First-principles data

| crystal | theory | remark | result |
|---|---|---|---|
| ZrNi₂Si₂ contact on 4H-SiC(0001) | r2SCAN with HSE06 band edges | this method failed its lab check | ΦBn 1.96 eV; ΦBp 1.17 eV |
| NbAu₂ contact on AlGaN₂(10-10) | r2SCAN with HSE06 band edges | this method failed its lab check | ΦBn 1.66 eV; ΦBp 2.52 eV |
| BaTe(100) covered by CoSn₂(101) | r2SCAN+rVV10 with HSE06 band edges | this method failed a lab check: a barrier's change between two metals on one substrate | ΦBn 1.07 eV; ΦBp 0.97 eV |
| AgCuS(001) covered by Ti(0001) | r2SCAN+rVV10 with HSE06 band edges | this method failed a lab check: a barrier's change between two metals on one substrate | ΦBn 0.81 eV; ΦBp 0.31 eV |
| RuAl contact on AlGaAs₂(001) | r2SCAN with HSE06 band edges | this method failed a lab check: a barrier's change between two contacts on one III–V crystal; this method failed a lab check: a barrier's change between two nitrides or other such compounds on Si or Ge | ΦBn 1.08 eV; ΦBp 0.66 eV |
| Pt7Cu on Si(110) | r2SCAN with HSE06 band edges | this method failed its lab check | ΦBn 0.63 eV; ΦBp 0.49 eV |
| Ba₄As₂O(001) covered by Nb₃Au(100) | r2SCAN+rVV10 with HSE06 band edges | this method failed a lab check: a barrier's change between two metals on one substrate | ΦBn 0.07 eV; ΦBp 1.06 eV |
| CuGaSe₂(101) covered by CrO₂(110) | r2SCAN+rVV10 with HSE06 band edges | this method failed a lab check: a barrier's change between two metals on one substrate | ΦBn 0.94 eV; ΦBp 0.43 eV |
| hexagonal MoTe₂(0001) covered by LaGa₂(0001) | r2SCAN+rVV10 with HSE06 band edges | this method failed a lab check: a barrier's change between two metals on one substrate | ΦBn 0.53 eV; ΦBp 0.67 eV |
| P63/mmc Os(10-11) on Pmc21 ScAlN2(110) [wurtzite (10-10)] | r2SCAN+rVV10 with HSE06 band edges | this method failed a lab check: a barrier's change between two metals on one substrate | ΦBn 2.16 eV; ΦBp 2.05 eV |
| 1L-GaSe on a Pd(100) electrode | r2SCAN+rVV10 with HSE06 band edges | this method failed a lab check: a barrier's change between two contacts, against spectra | ΦBn 1.199 eV; ΦBp 1.789 eV |
| TaPd2 on ZnTe(001) | r2SCAN with HSE06 band edges | this method failed its lab check | ΦBn 1.32 eV; ΦBp 0.64 eV |
| I4/mmm TaNi2(001) on R3m BaTiO3(11-20) | r2SCAN+rVV10 with HSE06 band edges | this method failed a lab check: a barrier's change between two metals on one substrate | ΦBn 0.31 eV; ΦBp 3.36 eV |
| P41212 Ti5Si4(001) on P-4m2 AlGaAs2(100) [zincblende (110)] | r2SCAN+rVV10 with HSE06 band edges | this method failed a lab check: a barrier's change between two metals on one substrate | ΦBn 0.74 eV; ΦBp 1.01 eV |
| amorphous B0.5Be0.5O0.91N0.23 on 4H-SiC | r2SCAN with hybrid band edges | a learned potential made the glass; this method failed a lab check: barrier for electrons | conduction band offset (B₀.₅Be₀.₅O₀.₉₁N₀.₂₃ relative to 4H-SiC) 2.316 eV |
| the interface of NiGe(212) on Ge(001) | r2SCAN | an idealized interface; this method failed its lab check | electron injection barrier at the contact 0.35 eV; p-type Schottky barrier height 0.01 eV |